{"compound": "the 180° domain wall on (11-20) in wurtzite CuI", "system": "the armchair inversion boundary, at +3% biaxial strain across the polar axis", "method": "r2SCAN+rVV10", "remark": "not checked against measurements; small changes of the gap are unreliable", "theoretical band gap Eg (of a single domain, on the supercell's k-mesh) [eV]": 1.7, "theoretical band gap Eg (with the walls, on the supercell's k-mesh) [eV]": 1.7, "ΔEv (relative to single domain) [eV]": -0.05, "conduction band edge energy referenced to the single-domain conduction band edge [eV]": -0.05}